Calculated properties

Formula	Symmetry	observed	Method	Remark	Result
CuNaSe	No. 194	-	r²SCAN	-	density 4.60 g/cm³; energy above competing phases 25 meV/atom; cohesive energy 3.23 eV/atom
B₂HoMoSi	No. 11	-	r²SCAN	4f levels left out	theoretical band gap 0.00 eV
Dy₃IrPt₂Sn₃(11-21)	No. 189	-	RPBE	-	adsorption energy of C by RPBE 2.62 eV
Fe3CdAlB3	Pmmn	-	r²SCAN	-	volume 10.2 Å³ per atom
LiAuSb	F-43m	-	r²SCAN	-	net magnetic moment 0.00 μB per atom
N₂Sb₃Th₂Zn₃(001)	No. 44	-	PET-MAD (on structures that it relaxed, not DFT)	-	barrier to splitting gaseous NH3 by a learned potential, which relaxed the structures 1.14 eV; barrier to splitting adsorbed NH3 by a learned potential, which relaxed the structures 2.05 eV
Si: silicon with 1 P and 2 Sb added, and 4 Si removed, in charge state +2, structure cde054	-	-	PBEsol	-	energy from the start -0.33 eV
cubic inverse perovskite Ba₃NSb(110)	-	-	PBE	-	surface energy 0.35 J/m²
Po₂Ra₃S₃Sc	No. 129	-	r2SCAN+rVV10	the magnetic order is undecided	lead of parallel spins over the best other order -1 meV per magnetic atom
Al₂C₃Th₂(100)	No. 58	-	r2SCAN+rVV10	-	work function 3.46 eV
cobalt(II) telluride	No. 194	density = 8.77 g/cm³ (B8)	r²SCAN	-	density 8.30 g/cm³; energy above competing phases 86 meV/atom; cohesive energy 3.54 eV/atom; states at Fermi level 0.31 per eV per atom
Bi₃Na₂Te₆	No. 166	-	r²SCAN	-	density 6.46 g/cm³; energy above competing phases 56 meV/atom; cohesive energy 2.53 eV/atom; states at Fermi level 0.53 per eV per atom